Computed values

crystal; symmetry; method; remark; formation energy [eV per atom]; observed
rhombohedral N3Na; -; DFT-r2SCAN; doubtful: it includes the strain energy of another functional's geometry; -0.12; formation enthalpy = 21.71 kJ/mol, or 0.05625 eV/atom (298 K)
C2SiW; P-4m2; PET-OMAD-S (machine-learned potential); -; 0.28; -
C2NbSi; P3m1; DFT (LDA); -; 0.15; -
NiAs-type VP; P63/mmc; DFT-PBEsol; -; -0.93; formation enthalpy = -255.2 kJ/mol (298 K)
fergusonite LaNbO4; C2/c; DFT (LDA); -; -3.51; -
AuInPdSn; P3m1; PET-MAD-S 1.6 (machine-learned potential); -; -0.36; -
AlCTi3; Pm-3m; PET-MAD-S 1.6 (machine-learned potential); -; -0.70; -
CHf2N2V; P3m1; DFT-PBE; doubtful: it includes the strain energy of another functional's geometry; -1.38; -
MoTaC2; P-3m1; DFT-r2SCAN; -; -0.14; -
Al2AsGaP2; I-4m2; PET-MAD-S 1.6 (machine-learned potential); -; -0.62; -
CN2NbTi2; P3m1; DFT-r2SCAN; -; -1.47; -
AgGaSn; R3m; PET-MAD-S 1.6 (machine-learned potential); -; 0.18; -
ordered Hf0.25Ti0.75N; P4/mmm; PET-MAD-S 1.6 (machine-learned potential); -; -1.96; -
B6MoNb2; R-3m; PET-OMAD-S (machine-learned potential); -; -0.63; -